- B-tantalum pentoxide, Ag on the Ta site: DD-RSH-CAM distance between Ag and its nearest neighbor O in the +4 charge state 1.92 Å, off-centre displacement of the Ag atom at charge +4 0.30 Å, distance between Ag and its nearest neighbor O in the +3 charge state 1.93 Å, off-centre displacement of the Ag atom at charge +3 0.31 Å, distance between Ag and its nearest neighbor O in the +2 charge state 2.04 Å, off-centre displacement of the Ag atom at charge +2 0.44 Å
- non-crystalline In–Ga–Zn oxide with [In]:[Ga]:[Zn] = 3:1:2, Zn atom (neighbours O at 1.89, 1.99, 2.02 and 2.06 Å; nearest metal Zn at 2.90 Å), non-defective cell, melt-quench realization 1: DFT (r2SCAN) (remark: not checked against measurements; a learned potential made the glass) initial-state Zn 1s binding energy relative to the average for zinc in the defect-free film 0.26 eV
- amorphous Si3N4 with 4.3 NH2 and 4.3 NH per nm², etch step (*N)3Si(NH2) + HF(g) → (*N)2SiF(NH2) + *NH (HF breaking the Si-N back bond), at the Si that starts bonded to N at 1.72, N at 1.75, N at 1.77 and N at 1.77 Å, whose 1.77 Å bond breaks, 1.16 nm² cell: RPBE//r2SCAN+rVV10 (remark: not checked against measurements; one patch of a glass that a learned potential made; one site of one small amorphous model; the surface is metastable, as it has a lower form) pre-reaction adsorption energy (negative = favorable) -0.64 eV
- Hf0.5Zr0.5O2:C (Pca2₁, C on 6.25% of cation sites), zero stress, single Hf15Zr15C2O64 SQS, single domain, axis 1 ∥ long axis, axis 3 ∥ P (fluorite reference): hybrid DFT (HSE06) (remark: not checked against measurements) C44 79 GPa, C55 71 GPa, C66 105 GPa
- imidazole adsorbed on TiN(111), with a full layer of O in the places of the next N, and H on one O in three, intact molecule, surface coverage 1.08 nm^-2: r2SCAN+rVV10 (remark: an idealized termination) O-H(surf)···N hydrogen bond length (shortest, H···N) 1.60 Å, largest C-N bond length change upon adsorption -0.011 Å
- the reaction Ir(acac)3* → Ir(acac)2* + acac* on Ir(111) precovered with 1.9 acac per nm², 1.61 nm² cell, acac: acetylacetonate: r2SCAN+rVV10//rev-vdW-DF2 (remark: the same calculation in rev-vdW-DF2 missed its lab check on clean surfaces' barriers; the barrier may be too high, as the path starts above the reactants' lowest state; the clean surface was searched harder than the layer; DFT didn't follow the whole path; it binds differently on the clean surface; the clean surface's value is doubtful) ΔE_TS relative to the clean surface (gas-phase reference for both) 1.75 eV
- AlN:Be (rock salt, 6.25 cation% Be, 2.08% of N sites vacant for charge compensation), fully relaxed Al45Be3N47 supercell, one special quasi-random structure: DFT (PBEsol) (remark: not checked against measurements) a-axis lattice parameter 4.038 Å
- H-covered GaN(0001), with one Si atom in the nearest like top site that isn't bonded to the site, reaction H* + H* → H2(g) (recombinative desorption) at two neighbouring top atoms (Ga-H and Ga-H), θ_H = 0.75 ML, cell area 1.05 nm²: rev-vdW-DF2//r2SCAN+rVV10 (remark: not checked against measurements; its electronic state is in doubt) ΔE to the non-interacting products (reaction energy) 2.03 eV, ΔE_des of the gaseous product 0.28 eV
- amorphous TiO2 with 4.1 OH/nm², reaction [C4H10O3P]H* + Hf(NMe2)4 → [C4H10O3P]Hf(NMe2)3* + HNMe2 (Hf(NMe2)4 = tetrakis(dimethylamido)hafnium) at a full inhibitor layer of butylphosphonic acid (bound by BuPO3H2 + OH* → PC4H10O3* + H2O; 3.4 per nm²), A = 1.46 nm², P = 10 Pa: transition-state theory on rev-vdW-DF2//r2SCAN+rVV10 (remark: not checked against measurements; from a constrained structure, not a true saddle; one patch of a glass that a learned potential made; with estimated vibrations) common logarithm of the forward reaction rate coefficient (per second, from the adsorbed state) at 250 °C 9.7, log10(k_rev/s⁻¹) at 250 °C 5.5, log10 of the reactive sticking probability at 250 °C -1.8
- a-InZnO (In:Zn = 1:2), Zn atom (bonded to 4 O; 3.68 Å from the defect) at interstitial H (charge -1; as a hydroxyl; nearest metals Zn at 2.3 Å, Zn at 2.4 Å, Zn at 2.5 Å, In at 2.8 Å and Zn at 3.0 Å): DFT (r2SCAN) (remark: such values missed their lab check; a learned potential made the glass; metals trap two of the electrons, and in HSE06 such forms are almost never as stable as charge +1) zinc-67 quadrupolar coupling C_Q 28.3 MHz, electric-field-gradient (EFG) asymmetry η 0.14
- additional indium atom in the amorphous SiO2 matrix, q = +1 e, Fermi level in mid-gap, arithmetic mean over the global-minimum sites of the cells: DD-PBE0 on r2SCAN geometries (remark: not checked against measurements; a learned potential made the glass) solution energy relative to a free indium atom -2.33 eV
- Cl substituting for Si at the coincidence interface of B20 CoSi(001) with bcc Ta(110), Γ = 1/1.15 atoms/nm², 6:15 interface supercell, twisted by 1°, Ta lattice strained 2.7% and -3.2%: DFT (r2SCAN) (remark: this method missed its lab check; an idealized interface, with no sites tried inside the Ta; the host has moments that may be an artifact; the interface was relaxed in a higher electronic state; the conductor would break within itself first) Rice-Wang ΔW_sep per solute, solute retained on the cleaved Ta surface (< 0 embrittling) -3.28 eV, areal change in interface separation energy caused by the solute, solute left on the Ta surface -0.46 J/m^2
- 2H-WSe2 in P63/mmc, interstitial Ag: r2SCAN+rVV10 Bader charge of the Ag atom in charge state +1 0.45 e, Bader charge of the Ag atom in charge state 0 0.35 e
- CH2NH2(ads) → CHNH2(ads) + H(ads) on the Mo(321) surface: RPBE//rev-vdW-DF2 (remark: not checked against measurements) reaction energy with each species adsorbed separately -0.09 eV
- a-GaZnO (Ga:Zn = 5:1), O atom (neighbours Ga at 1.84 Å (which has 5 O), Ga at 1.85 Å (3 O), Zn at 2.04 Å (5 O); 3.39 Å from the defect) at an O vacancy holding two H (charge +1; as H2; the missing O was bonded to 3 Ga; nearest metals Ga at 1.7 Å, Ga at 2.6 Å, Ga at 2.8 Å, Ga at 2.9 Å and Ga at 3.4 Å): HSE06 on r2SCAN geometries (remark: a learned potential made the glass; this form is never the stable one in HSE06) s-orbital spin population in the atom's PAW sphere 0.008 electrons, p spin population ρ_p inside the atom's PAW sphere 0.061 electrons
- formation of NiH(CH3O)(CO)3 from Ni(CO)3 and CH3OH by gas-phase oxidative addition: transition-state theory with Eckart tunneling on r2SCAN-D4//ωB97X-D3(BJ) (remark: the same calculation in ωB97M-V missed its lab check on rates; a far lower saddle may exist; may be far slower at low pressure) base-10 logarithm of the limiting high-pressure rate constant k_∞ in cm³ molecule⁻¹ s⁻¹ at 100 °C -34.3, base-10 logarithm of the limiting high-pressure rate constant k_∞ in cm³ molecule⁻¹ s⁻¹ at 200 °C -29.9, base-10 logarithm of the limiting high-pressure rate constant k_∞ in cm³ molecule⁻¹ s⁻¹ at 300 °C -27.0, base-10 logarithm of the limiting high-pressure rate constant k_∞ in cm³ molecule⁻¹ s⁻¹ at 400 °C -24.9
- transition state for the gas-phase ligand-exchange reaction Al(C2H5)3 + Si2H6 → AlH(C2H5)2 + CH3CH2SiH2SiH3, via the spin-singlet route: ωB97X-D3(BJ) length of the forming Si–C bond 2.26 Å, Mayer bond order of the forming Si-C bond 0.53
- RhSi (rhodium silicide) in Pnma, complex of one Rh atom on an Si site and one Si vacancy: DFT (r2SCAN) (remark: this method missed its lab check on diffusion in compounds) E_f,eff (300 °C, stoichiometric composition) 4.87 eV
- clean (100) face of TiN versus amorphous Si3N4 carrying 4.3 NH2 and 4.3 NH groups per square nanometer, initial uptake of tricarbonyl(2,3-dimethylbutadiene)ruthenium after the inhibitor butanethiol (100 Pa; a full layer wherever it stays), precursor partial pressure 10 Pa: transition-state theory on optB88-vdW//r2SCAN+rVV10 (no better than guessing on published processes) (remark: r2SCAN+rVV10 missed its lab check on sticking probabilities; first steps on ideal surfaces, not a film's selectivity; one patch of a glass that a learned potential made; the slab has a lower form; this approach missed its lab check on selectivity; uptake on TiN(100) may be too low) decades of uptake selectivity, TiN(100) over Si3N4, at 150 °C -48.9, decades of uptake selectivity, TiN(100) over Si3N4, at 250 °C -40.1, decades of uptake selectivity, TiN(100) over Si3N4, at 350 °C -34.2
- reaction Al(EtCp)* → Al* + (EtCp)* on Al-terminated RuAl(100): rev-vdW-DF2 (remark: this method puts whole depositions too far uphill) reaction energy with each species adsorbed separately -0.33 eV
- bond cleavage in CH2NH* yielding CH2N* + H* on ε-TaN(10-11) terminated by N atoms: rev-vdW-DF2 (remark: not checked against measurements) reaction energy with each species adsorbed separately -0.37 eV
- bare Ru(0001) surface, (ethylcyclopentadienyl)(pyrrolyl)ruthenium adsorbed on a full inhibitor layer of acetic acid (bound by AcOH → C2H3O2* + ½ H2; 7.6 per nm²), cell footprint 1.57 nm²: r2SCAN+rVV10 (remark: not checked against measurements) energy of molecular adsorption, with negative values meaning bound -0.55 eV
- α-germanium telluride in R3m, Zn in an interstitial position: hybrid DFT (HSE06) distance between Zn and its nearest neighbor Ge in the +2 charge state 2.50 Å, distance between Zn and its nearest neighbor Ge in the 0 charge state 2.44 Å
- S/Ni(100) with 1.0 S atoms nm⁻² adsorbed on the originally clean surface, simulation cell with a 0.96 nm² cross-section parallel to the surface: r2SCAN+rVV10 mean Bader charge of added S bonded to 4 Ni -0.60 e, average S-Ni distance for added S with 4 bonded Ni neighbors 2.193 Å